Simulation summary

At the scalar-relativistic ωB97M-V level, an isolated neutral Ru–La atom pair (lowest electronic state found, relative to the separated-atom limit) (remark: not checked against measurements) shows an E_int at R = 0.8 Å of 658.2 eV, an E_int at R = 0.9 Å of 411.7 eV, an E_int at R = 1 Å of 253.3 eV, an E_int at R = 1.1 Å of 153.5 eV, an E_int at R = 1.2 Å of 91.62 eV and an E_int at R = 1.3 Å of 53.40 eV.